Calculated properties

compound; space group; functional; result
Ag2Mg3Sc; Pmc21, #26; r2SCAN meta-GGA; "Sc 3d partial density of states at the Fermi level per eV per Sc atom 1.45; Ag 4d partial density of states at the Fermi level per eV per Ag atom 0.037"
HfFe6Al6; Immm; r2SCAN meta-GGA; "Hf 5d partial density of states at the Fermi level per eV per Hf atom 0.52; Fe 3d partial density of states at the Fermi level per eV per Fe atom 0.60; Al 3p partial density of states at the Fermi level per eV per Al atom 0.15"